{"formula": "ScZrOs2", "sg": "Fm-3m", "case": "(331) surface", "xc": "r²SCAN", "E_vac − EF [eV]": 3.96}
{"formula": "LiGdZn2Ge2", "sg": "P-3m1", "case": "(01-11) surface", "xc": "r²SCAN", "E_vac − EF [eV]": 3.38}
{"formula": "Ti2MoPb(111) surface", "sg": "Fm-3m", "xc": "r²SCAN", "E_vac − EF [eV]": 4.11}
{"formula": "Li2PrGe2(110) surface", "sg": "I4/mmm", "xc": "r²SCAN", "E_vac − EF [eV]": 3.58}
{"formula": "TiTe5(010) surface", "sg": "Cmcm", "xc": "optB86b-vdW", "E_vac − EF [eV]": 4.64}
{"formula": "Zr3Te2(001) surface", "sg": "I4/mmm", "xc": "r²SCAN+rVV10", "E_vac − EF [eV]": 4.21}
{"formula": "Fe3Ni6Ga", "sg": "P21/m", "case": "(101) surface", "xc": "r²SCAN", "E_vac − EF [eV]": 4.34}
{"formula": "NiGaAl", "sg": "F-43m", "case": "(110) surface, no spin", "xc": "GGA-PBEsol", "E_vac − EF [eV]": 4.63}
{"formula": "Sc2CoIr5B2(110) surface", "sg": "P4/mbm", "xc": "r²SCAN", "E_vac − EF [eV]": 4.28}
{"formula": "fluorite-type NbH2(111) surface", "sg": "Fm-3m", "xc": "r²SCAN", "E_vac − EF [eV]": 4.18}
{"formula": "TaNiSi(001) surface", "sg": "Pnma", "case": "ISPIN = 1", "xc": "r²SCAN+rVV10", "E_vac − EF [eV]": 4.69}
{"formula": "TiNbRu2(110) surface", "sg": "Fm-3m", "xc": "r²SCAN+rVV10", "E_vac − EF [eV]": 4.56}
{"formula": "Nb5GaSb2(110) surface", "sg": "I4/mcm", "xc": "r²SCAN", "E_vac − EF [eV]": 4.29}
{"formula": "Y3CuSn2(201) surface", "sg": "Pnma", "xc": "r²SCAN+rVV10", "E_vac − EF [eV]": 3.75}
{"formula": "AsTeSe4", "sg": "C2/m", "case": "(100) surface", "xc": "r²SCAN+rVV10", "E_vac − EF [eV]": 5.55}
{"formula": "Hf3SiO(041) surface", "sg": "Cmcm", "xc": "r²SCAN+rVV10", "E_vac − EF [eV]": 3.81}
{"formula": "Zr4BeN2(130) surface", "sg": "Cmcm", "xc": "r²SCAN", "E_vac − EF [eV]": 3.56}
{"formula": "BaRh2P2(103) surface", "sg": "I4/mmm", "xc": "r²SCAN", "E_vac − EF [eV]": 3.64}
{"formula": "Zr3AlC(011) surface", "sg": "Cmcm", "xc": "r²SCAN", "E_vac − EF [eV]": 3.58}
{"formula": "Ho5Tl4", "sg": "P63/mcm", "case": "(10-10) surface", "xc": "GGA-PBEsol", "E_vac − EF [eV]": 3.95}
{"formula": "Pd8Sn2As", "sg": "P4/mmm", "case": "(112) surface", "xc": "LDA", "E_vac − EF [eV]": 5.05}
{"formula": "Zr6RuO(1-12) surface", "sg": "P-1", "xc": "r²SCAN", "E_vac − EF [eV]": 3.84}
{"formula": "Dy3Mn2Co7(0001) surface", "sg": "R-3m", "xc": "r²SCAN", "E_vac − EF [eV]": 2.80}
{"formula": "MgZr2N3(203) surface", "sg": "Pnma", "xc": "r²SCAN", "E_vac − EF [eV]": 2.24}